Calculated properties

compound	symmetry	system	functional	remark	result
amorphous In-Zn-O with In:Zn = 5:1	-	In atom (bonded to 5 O; 2.66 Å from the defect) at interstitial H (charge -1; as a hydroxyl; nearest metals In at 2.4 Å, In at 2.7 Å, In at 2.7 Å, In at 2.7 Å and In at 2.8 Å)	LAK on r²SCAN geometries	such values missed their lab check, which had only other elements; a learned potential made the glass; it may ionize in a larger cell; metals trap two of the electrons, and in HSE06 such forms are almost never as stable as charge +1; the sign means little, as η is near 1	quadrupole coupling constant C_Q of ¹¹⁵In -79 MHz
the gas-phase dissociative ionization e⁻ + HfCpF2 → HfF2 + Cp⁺ + 2 e⁻	-	-	PBE0-D3(BJ)//ωB97X-D3(BJ)	not checked against measurements; the spin-orbit correction may lower a closed shell slightly too much	thermochemical threshold at 0 K 12.69 eV
monoclinic (P21/c) HfO2 with Ba on 3.12% of the cation sites and compensating vacancies on 1.56% of the O sites	-	clamped to the polar phase's (001) plane at -1% biaxial strain, in its own lowest orientation, one quasi-random Hf31BaO63 cell	GGA-PBEsol	not checked against measurements	shortest lattice parameter of the pseudocubic cell 4.970 Å; intermediate edge length of the pseudocubic cell 5.196 Å; long-axis lattice parameter of the pseudocubic cell 5.310 Å
the gas-phase dissociation HOCO⁺ → CO + OH⁺	-	parent molecule: hydroxyformyl radical	ωB97M-V//ωB97X-D3(BJ)	not checked against measurements	dissociation energy D_0 6.03 eV
a-HfO₂/a-SiO₂ stack	-	O atom (bonded to 1 Si at 1.65 Å and 2 Hf at 2.14 to 2.32 Å; 2.3 Å from the defect's centre; 1.2 Å into the amorphous HfO2 from the interface) at an O vacancy (charge +2; 2.7 Å into the amorphous HfO2 from the interface) in a stack	r²SCAN ΔSCF on HSE06 geometries	atoms' shifts narrowly missed their lab check; one small model of the interface; includes a wider rearrangement of the stack	change in the same atom's O 1s binding energy on introducing the defect 1.17 eV
PH₃ on the OH/H-terminated Si₀.₅Ge₀.₅(100) surface (OH on each dimer's Si, H on its Ge, on alternate sides of the row)	-	associative (non-dissociative) adsorption at 0.82 nm⁻²	HSE06-D3//r²SCAN+rVV10	not checked against measurements; one random arrangement of the alloy	electronic adsorption energy ΔE_ads, exothermic negative -0.40 eV
bare Mo(110) slab	-	reaction MoO2Cl2 → MoO2Cl* + Cl* at a full inhibitor layer of aniline (bound by aniline → C6H6N* + ½ H2; 2.6 per nm²), A = 1.54 nm² per cell	optB88-vdW//r²SCAN+rVV10	not checked against measurements; the top may be a constrained point on the way into the layer	E_TS − E(separated reactants) -0.19 eV
an isolated pair of neutral Cl and Cs atoms	-	lowest electronic state found, head-on collision, by centre-of-mass energy	scalar-relativistic MP2	not checked against measurements	apsis of the collision at 1000 eV 0.595 Å; apsis of the collision at 3000 eV 0.401 Å
CHCHCHC adsorbed on Rh(111) precovered with 6.0 O per nm²	-	1.01 nm² cell	rev-vdW-DF2	-	total net Bader charge summed over the adsorbate atoms -0.14 e; adsorption-induced work function shift Δφ -0.86 eV; highest harmonic wavenumber of the adsorbate 3054 1/cm
3-atom Pd cluster adsorbed on Si(111) whose top Si atoms each carry one CH₃	-	most stable structure located, not reacted with the substrate	GGA-PBEsol	the same calculation in r2SCAN+rVV10 missed its lab check; may include a change of the surface itself; an atom lies within the surface; includes the cost of raising sunken adatoms to the surface; a much lower form may have been missed; rests on an intact structure that is metastable against reacting with the surface	ΔE for detaching one adatom to infinite separation on the surface -1.61 eV
H interstitial in a metal–insulator–metal stack of amorphous HfO₂ with W(110) electrodes	-	distance to the outermost electrode plane 1.6 Å, interface 1, sheet density 8.8×10¹³ cm⁻²	GGA-PBEsol	one site in one model; only its sign was checked against measurements	shift in electron barrier height (positive if the EWF increases) 0.02 eV
silver (Ag)	-	interstitial fluorine, most stable configuration on the diffusion path	r²SCAN	the same calculation in PBEsol missed its lab check	relaxation volume ΔV_rel 17.7 Å^3
reaction Al(N(CH3)2)2(Cp)* → Al(N(CH3)2)(Cp)* + N(CH3)2* on Al-terminated Al3Ta(110)	-	-	harmonic transition-state theory on optB88-vdW//rev-vdW-DF2	the same calculation in rev-vdW-DF2 missed its lab check on barriers	log10 k_f(200 °C) in s⁻¹ 7.1; log10 k_f(300 °C) in s⁻¹ 8.2; log10 k_f(400 °C) in s⁻¹ 8.9; log10 of the reverse reaction rate per site in s⁻¹ at unit coverages and 300 °C 6.7; base-10 logarithm of the reactive sticking coefficient at 300 °C 0.0
IGZO (InGaZnO₄)	P2/m, #10	fluorine-hafnium pair (Fᵢ–Hf_{In}), Ga and Zn ordered in rows, charge 0, on the In site with 6 O at 2.17 to 2.23 Å, atom: Hf with 7 O at 2.12 to 2.31 Å and 1 F at 2.20 Å, part of the defect	r²SCAN	-	ground-state Bader charge of Hf 2.67 e
4H-silicon carbide	-	nitrogen-magnesium pair (N_{C}–Mg_{Si}), polytype 4H, total charge Q = -1, local symmetry Cs	PBEsol at r²SCAN's lattice	-	⟨d(N–Si)⟩ over 3 Si neighbors of the defect N 1.821 Å
oxidative attack of H₂O₂ on the Si–Si bond of Si(SiH₃)₂(OH)–SiH₃ (a cluster representing silicon) in water	-	no further explicit waters, etchant at 1 mol/L, one-step oxidation	ωB97M-V/SMD//B3LYP-D4	this method missed its lab check; the change with temperature is unreliable; a closed shell was kept, though an open one is lower; probably too high, as this functional overestimates saddles with a long O-O bond	Gibbs free energy of activation ΔG‡ at 80 °C for the greatest climb from the reactants or any previously reached minimum 158.7 kJ mol⁻¹; log₁₀(k_TST/s⁻¹) per bond (80 °C, [etchant] = 1 M) -10.6
N2O adsorbed on hydroxylated wurtzite ZnO(0001), with 5.6 bridging OH per nm²	-	coverage 0.92 per nm², intact	ωB97M-V//r²SCAN+rVV10	not checked against measurements; the slab has an unscreened polarization field	electronic adsorption energy ΔE_ads, exothermic negative -0.34 eV
formation of the WCl₂⁺/OH⁻ ion pair in electron collisions with free WCl₂(OH) molecules	-	-	CCSD(T)//ωB97X-D3(BJ)	not checked against measurements	thermochemical threshold at 0 K 11.01 eV
reaction Al(N(CH3)2)(MeCp)* → Al(N(CH3)2)* + (MeCp)* on Al/Sc-terminated Al3Sc(111)	-	-	optB88-vdW//rev-vdW-DF2	the same calculation in rev-vdW-DF2 missed its lab check; the surface itself rearranges	E_a from the adsorbed reactant 0.30 eV
(Zn, Hf) co-doped layered hexagonal AlN with 8.33% Zn and 8.33% Hf on the cation sites, layers held flat	-	fully relaxed Al₄₀Zn₄Hf₄N₄₈ supercell, one special quasi-random structure	r²SCAN+rVV10	-	volume per cation site 20.49 Å^3; c/a 1.276
Mg₂Ni₃Si Laves phase	-	(0001) single crystal, transport along [11-20], fully diffuse surface scattering (p = 0)	r²SCAN + a Boltzmann size-effect model	not checked against measurements; its bulk resistivity comes from a calculation that missed its lab check	square-wire resistivity at 295 K and 5 nm linewidth 91.8 μΩ cm; square-wire resistivity at 295 K and 10 nm linewidth 58.6 μΩ cm; square-wire resistivity at 295 K and 20 nm linewidth 41.0 μΩ cm
the aqueous equilibrium [Co(H2O)6]²⁺ + C2H2O2S²⁻ ⇌ [Co(C2H2O2S)(H2O)4] + 2 H2O	-	ligand, in any protonation state: thioglycolate	PBE0-D3(BJ)/SMD//B3LYP-D4 with 12 explicit outer waters	the same calculation in ωB97M-V/SMD missed its lab check; the method's mean absolute error on like measurements is 2.2 log units	binding constant expressed as log10 K at 25 °C 10.9
amorphous Al₂O₃ surface bearing 7.2 OH groups per nm²	-	reaction O-H* + WCl5 → O-WCl4* + HCl at a full inhibitor layer of aniline (bound by aniline + OH* → C6H6N* + H2O; 4.5 per nm²), supercell area 1.11 nm², p_gas = 10 Pa	transition-state theory on HSE06-D3(BJ)//r²SCAN+rVV10	not checked against measurements; from a constrained structure, not a true saddle; its electronic state is in doubt; one patch of a glass that a learned potential made; the final products' energy is unknown; the slab has a lower form; with estimated vibrations	log10 of the net rate per site in s⁻¹ at 250 °C, ignoring competing reactions -25.7; log10 of the net rate per site in s⁻¹ at 400 °C, ignoring competing reactions -20.1; log10 of the net rate per site in s⁻¹ at 550 °C, ignoring competing reactions -16.5
w-Al₀.₆₇Sc₀.₃₃N(0001) capacitor (Pt(111) electrodes, shorted, V = 0)	-	8 cation planes thick, ordered alloy with zigzag chains of the rarer cation, fcc Pt strained to fit the film, single domain, with 1 N added for each outermost cation at its top interface, at the top electrode	LDA on r²SCAN+rVV10 geometries	the same calculation in r2SCAN+rVV10 missed its lab check; an interface reacted; includes any change in the interface's bonding	switching-induced shift of the electron injection barrier (P away from minus toward the electrode) 0.44 eV
amorphous In2O3	-	O atom (bonded to 3 In at 2.11 to 2.19 Å), defect-free, quenched sample 2	r²SCAN with semicore states	such values missed their lab check; a learned potential made the glass	¹⁷O quadrupole coupling constant (C_Q) 4.17 MHz
bare Cu(111) slab	-	reaction [C2H2O2]H* + RuO4 → [C2H2O2]ORuO2(OH)* at a full inhibitor layer of acetic acid (bound by AcOH → C2H3O2* + ½ H2; 6.7 per nm²), A = 1.48 nm² per cell	optB88-vdW//r²SCAN+rVV10	not checked against measurements	ΔE_r for forming the adsorbed products from the non-interacting reactants -0.86 eV
aqueous WO₂(OH)-OWO₂OH + H₃PO₄ reaction (W–O cleavage, WO₃ cluster model)	-	3 additional explicit waters, etchant concentration 1 mol L⁻¹, via initial coordination of the entering ligand to the metal, not the lowest route located	r²SCAN-D4/SMD//B3LYP-D4	this method missed its lab check; the metal has fewer neighbors than in many solids, so may react far more easily than its film; the metal may hold too few waters; ωB97M-V's barriers on metals are below measured ones; forms with a further bridge, which can be much lower, were left out	Gibbs free energy of activation ΔG‡ at 25 °C for the greatest climb from the reactants or any previously reached minimum 40.3 kJ mol⁻¹
dimolybdenum nitride (Mo₂N)	I4₁/amd, #141	-	RPBE on rescaled r²SCAN geometries	not checked against measurements	ballistic conductance per cross-sectional area of the bulk crystal for [110] transport at 300 K 0.903 ×10¹⁵ S/m²
rutile TiO2 with 2 Al for Ti and 1 O vacancy in 12 formula units	-	one quasi-random cell, stress-free	HSE06 on r²SCAN+rVV10 geometries	not checked against measurements	energy relative to 0.833 rutile TiO2 + 0.083 corundum Al2O3 141.1 meV per formula unit
gaseous TaI⁺	-	quartet, cation of: tantalum monoiodide	ωB97X-D3(BJ)	-	Ta-I internuclear distance 2.495 Å
adsorbed N atom on CH-precovered Ir(111), CH precoverage 5.8 × 10¹⁴ cm⁻²	-	in-plane cell area 1.03 nm²	RPBE//rev-vdW-DF2	the same calculation in rev-vdW-DF2 missed its lab check on clean surfaces	formation energy with NH₃(g) and H₂(g) as reference states 1.38 eV; weakening of adsorption relative to the clean surface (positive if weaker) 0.47 eV
β-Sn (114)[1-10] symmetric tilt grain boundary	-	-	r²SCAN	this method missed its lab check; r2SCAN puts another bulk phase lower; a lower structure may exist; may depend on the cell's size; sensitive to the k-points	grain boundary energy 0.223 J/m^2; BFV (boundary free volume per unit area) 0.36 Å